Simulation summary

Within harmonic transition-state theory on optB88-vdW//rev-vdW-DF2, the reaction MoO(CH2CHCH2)* → Mo(CH2CHCH2)* + O* on Mo(321) (remark: the same calculation in rev-vdW-DF2 missed its lab check on barriers) is found to have a log10 of the forward rate constant in s⁻¹ (200 °C) of 7.8, a log10 of the forward rate constant in s⁻¹ (300 °C) of 8.7, a log10 of the forward rate constant in s⁻¹ (400 °C) of 9.3 and a log10 of the backward rate constant in s⁻¹ (300 °C, per site at unit coverages) of 7.3.
Within harmonic transition-state theory on RPBE//rev-vdW-DF2, dissociation of adsorbed SiH₂OC(CH₃)(CHC(CH₃)(O)) into acac* and SiH₂* on Ru(101̄5) (acac: acetylacetonate) (remark: only an estimate, as no saddle converged) is found to have a log10 of the forward rate constant in s⁻¹ (200 °C) of 13.0, a log10 of the forward rate constant in s⁻¹ (300 °C) of 13.1, a log10 of the forward rate constant in s⁻¹ (400 °C) of 13.1 and a log10 of the backward rate constant in s⁻¹ (300 °C, per site at unit coverages) of 6.9.